Fe$_2$Ni(0001) surface (space group P-3m1), 9.8 Å slab by EAM (force field) → surface energy 1.9 J/m2
B2 RhAl (space group Pm-3m), (110) surface, 12.7 Å film by r2SCAN → surface energy 2.0 J/m2
SnSi2 (space group I4/mmm), (100) surface, 6.7 Å film by PBEsol → surface energy 0.5 J/m2
TiO2 (space group Pnma), (010) surface, 7.5 Å film by PBE → surface energy 0.4 J/m2; vs measured: TiO2 (rutile, P42/mnm): mean surface energy 2.2 J/m² (surface enthalpy)
NiCu$_2$(001) surface (space group I4/mmm), 5.3 Å slab by MEAM (force field) → surface energy 1.4 J/m2
ordered Mg$_{0.6}$Zn$_{0.4}$O(100) surface (space group C2/m), 4.3 Å slab by SevenNet-l3i5 (machine-learned potential) → surface energy 2.2 J/m2
matlockite-type barium hydride chloride(100) surface, 4.4 Å slab by PET-OMAD-S (machine-learned potential) → surface energy 0.4 J/m2
HfWN$_2$(11-20) surface (space group P-6m2), 5.8 Å slab by LDA → surface energy 2.9 J/m2
zinc-blende aluminum nitride(110) surface, 4.7 Å slab by PBE+D3(BJ) (remark: doubtful: it includes the strain energy of another functional's geometry) → surface energy 2.7 J/m2
PtCuSn$_2$(11-20) surface (space group P-3m1), 4.1 Å slab by PBE (remark: doubtful: it includes the strain energy of another functional's geometry) → surface energy 0.9 J/m2
hcp silver(0001) surface (space group P6$_3$/mmc), 7.0 Å slab by LDA (remark: doubtful: it includes the strain energy of another functional's geometry) → surface energy 1.2 J/m2; vs measured: Ag (Fm-3m): mean surface energy 1.14 J/m² (crystal-vapor)
ordered Zr$_{0.5}$Ti$_{0.5}$O$_2$(010) surface (space group P2$_1$/m), 5.4 Å slab by MACE-MPA-0 (machine-learned potential) → surface energy 0.9 J/m2
LiBGeO$_4$(100) surface (space group I-4), 4.6 Å slab by LDA (remark: doubtful: it includes the strain energy of another functional's geometry) → surface energy 1.0 J/m2
tungsten phosphide(11-20) surface (space group P-6m2), 8.0 Å slab by PET-OMAD-S (machine-learned potential) → surface energy 2.5 J/m2
chalcopyrite CuGaSe2 (space group I-42d), (110) surface, 4.0 Å film by r²SCAN+D3(BJ) (remark: doubtful: it includes the strain energy of another functional's geometry) → surface energy 0.5 J/m2
CoFe (space group R-3m), (11-20) surface, 7.5 Å film by EAM (force field) → surface energy 2.0 J/m2
CoNi$_2$Al$_2$(010) surface (space group Imm2), 5.3 Å slab by PBE → surface energy 2.0 J/m2
chalcopyrite copper aluminum diselenide(110) surface, 10.0 Å slab by RPBE (remark: doubtful: it includes the strain energy of another functional's geometry) → surface energy 0.3 J/m2
W$_2$MoSi$_6$(001) surface (space group C222), 6.6 Å slab by MACE-MPA-0 (machine-learned potential) → surface energy 1.8 J/m2
Ti$_2$ReRu(110) surface (space group Fm-3m), 8.8 Å slab by PBE → surface energy 2.7 J/m2
CdHgZnTe$_3$(010) surface (space group Cm), 9.2 Å slab by MACE-MPA-0 (machine-learned potential) → surface energy 0.1 J/m2
MnP-type platinum silicide(100) surface, 5.6 Å slab by PET-OMAD-S (machine-learned potential) → surface energy 1.6 J/m2
FeCu(110) surface (space group P4/mmm), 5.2 Å slab by MACE-MPA-0 (machine-learned potential) → surface energy 1.7 J/m2
(010)-oriented WTa₂CN₂ surface (space group #38), 8.8 Å film by vdW-DF (remark: doubtful: it includes the strain energy of another functional's geometry) → surface energy 3.4 J/m2
CoAg(11-20) surface (space group P-6m2), 8.0 Å slab by PBEsol → surface energy 1.2 J/m2
ScZnInO4 (space group R3m), (11-20) surface, 6.8 Å film by PBEsol → surface energy 1.1 J/m2
stishovite (SiO2) (space group P42/mnm), (110) surface, 11.8 Å film by PBE (remark: doubtful: it includes the strain energy of another functional's geometry) → surface energy 1.0 J/m2; vs measured: SiO2 (amorphous): mean surface energy 0.259 J/m² (296 K, surface in air, HF solution calorimetry)
GeSiC(11-20) surface (space group P3m1), 8.3 Å slab by PBE → surface energy 0.7 J/m2
Li$_3$Au(110) surface (space group Fm-3m), 8.8 Å slab by PBEsol → surface energy 0.7 J/m2
B20 RuGe (space group P213), (001) surface, 4.8 Å film by PET-OMat-S (machine-learned potential) → surface energy 1.2 J/m2
Fe2P-type palladium silicide(10-10) surface, 11.2 Å slab by PBE (remark: doubtful: it includes the strain energy of another functional's geometry) → surface energy 1.4 J/m2
Hf$_2$ZrC$_3$(10-10) surface (space group P-3m1), 8.5 Å slab by r²SCAN+rVV10 (remark: doubtful: it includes the strain energy of another functional's geometry) → surface energy 4.5 J/m2